optB86b-vdW predicts that RaS2 (C2/c) (remark: doubtful) has a directionally averaged hole effective mass (harmonic mean) of 1.799 m0.
HSE06 gives Sc₄Zr₂Al₂ON (I4/mmm) a calculated E_g of 0.00 eV.
r²SCAN gives V₃WAl₂C₂ (P3m1) a mean density of states in a window of roughly ±0.2 eV centred on E_F of 0.540 states/eV per atom.
LDA gives Si₃GeSn₂ (P3m1) a cell volume per atom of 24.1 Å^3/atom.
r2SCAN+rVV10 predicts that ordered Cd₀.₂Zn₀.₈O (R3m) (+1% biaxial strain parallel to (0001)) has a calculated minimum direct band gap of 0.559 eV.
r²SCAN gives GaAl2N3 (Immm) (-2.4% uniaxial strain along [010]) (remark: without LO-TO splitting) a highest phonon wavenumber at q = 0 (without LO–TO splitting) of 718 1/cm.
HSE06 gives Ca₂Ag₂SeTeF₂ (P4mm) a calculated minimum direct band gap of 1.804 eV.
r²SCAN predicts that Al₃PSb₂ (I4̄m2) (under 1.5 GPa) (remark: without LO-TO splitting) has a highest phonon wavenumber at q = 0 (without LO–TO splitting) of 397 1/cm.